Simulation summary

| Compound | System | Theory | Remark | Result |
|---|---|---|---|---|
| polar orthorhombic ZrO2 (space group Pca2_1) with 3.12% of the cations replaced by Sc and 1.56% of the anions replaced by H | no applied stress, one SQS realization with cell contents Zr31ScO63H | LDA | - | mean static permittivity (at fixed strain) 24.2; static permittivity along the long axis a (at fixed strain) 21.0; static permittivity along b (at fixed strain) 26.2; static permittivity along the polar axis c (at fixed strain) 25.6 |
| Al-doped m-ZrO2 (P21/c), 12.5 cat% Al, with 3.12% compensating O vacancies | εxx = εyy = 0% referred to the polar phase's (001) plane, this phase's own lowest-energy orientation, one SQS realization, Zr28Al4O62 | r2SCAN+rVV10 | not checked against measurements | mean static permittivity (at fixed strain) 19.3; static permittivity normal to the film (at fixed strain, with its long axis along the film's normal and its twofold axis in the film's plane) 16.5; mean optical permittivity 4.69; lowest principal static permittivity (at fixed strain) 16.5; middle principal static permittivity (at fixed strain) 20.5; highest principal static permittivity (at fixed strain) 21.0 |
| perovskite BaTiO3 with 1 Zn substituting for Ti and 1 O vacancy per 8 formula units | Cm symmetry, lowest in energy of the configurations tested, zero-stress cell, axes apc ≤ bpc ≤ cpc, single domain at constant strain and 0 K | LDA | the same calculation in r2SCAN+rVV10 missed its lab check; the cell is polar, so this may be a frozen ferroelectric's response | mean static permittivity 139; static permittivity along a 181; static permittivity along b 181; static permittivity along c 57.0 |
| perovskite BaZrO3 with 2 Ta substituting for Zr and 1 Ba vacancy per 8 formula units | minimum-energy arrangement found, unstressed, SG R-3m, axes of the pseudocubic cell labeled a ≤ b ≤ c, single domain, T = 0 K, fixed strain | PBEsol | the same calculation in r2SCAN+rVV10 missed its lab check | mean static permittivity 67.7; static permittivity along a 67.7; static permittivity along b 67.7; static permittivity along c 67.7 |
| Ruddlesden-Popper Sr4Zr3O10 | (001) film at -2% biaxial strain, space group P21/c, the ideal Ruddlesden-Popper cell's axes a ≤ b, single domain at 0 K and fixed strain | PBEsol | not checked against measurements; the Ruddlesden-Popper cell can't hold tilts that may lower it | mean static permittivity 29.9; static permittivity normal to the film 24.5; static permittivity along a 32.6; static permittivity along b 32.6; static permittivity along c 24.5 |
| lutetium-doped HfO2 in the polar Pca2_1 phase, Lu on 6.25% of cation sites with compensating V_O on 1.56% of O sites | (111) growth plane, 0% biaxial strain, disorder represented by a single quasi-random Hf30Lu2O63 supercell | PBEsol | not checked against measurements | mean static permittivity (at fixed strain) 22.1; static permittivity normal to the film (at fixed strain) 21.8; mean optical permittivity 5.07; static permittivity along the long axis a (at fixed strain) 19.7; static permittivity along b (at fixed strain) 23.9; static permittivity along the polar axis c (at fixed strain) 22.6 |
| HfO2:(Sr,Mo) in the polar Pca2₁ phase, on 6.25% and 6.25% of cation sites respectively | no applied stress, one SQS realization with cell contents Hf28Sr2Mo2O64 | r2SCAN | - | mean static permittivity (at fixed strain) 26.2; static permittivity along the long axis a (at fixed strain) 21.2; static permittivity along b (at fixed strain) 28.9; static permittivity along the polar axis c (at fixed strain) 28.6 |
| tetragonal (P42/nmc) HfO2 with Ba on 3.12% of the cation sites and Ta on 6.25% of the cation sites | stress-free, one quasi-random Hf29Ta2BaO64 cell | r2SCAN+rVV10 | this method missed its lab check; the tetragonal cell is distorted, and is tetragonal only on average | mean static permittivity (at fixed strain) 29.5; lowest principal static permittivity (at fixed strain) 23.0; middle principal static permittivity (at fixed strain) 30.6; highest principal static permittivity (at fixed strain) 34.8 |